DFT results

At the BEEF-vdW level, V2MoWO10 (vanadium molybdenum tungsten oxide) [P-4] (remark: not the ground state; doubtful: it relaxed to a cell whose proportions differ from the given one's by over 8%) shows a ΔHf of -2.23 eV atom⁻¹.